Simulation summary

An ordered monolayer of the phosphonic acid C4H11O3P (R-PO(OH)2 → RPO3H* + ½ H2, R = butyl) on bare ZrN(100) (4.77 molecules per nm², 1 per cell) was studied in rev-vdW-DF2, where its n(gauche) for the tail bonds equals 0 per cell, its average number of bonds anchoring the adsorbate to the surface equals 2 per molecule and its mean O_ads–Zr_surf bond length equals 2.20 Å.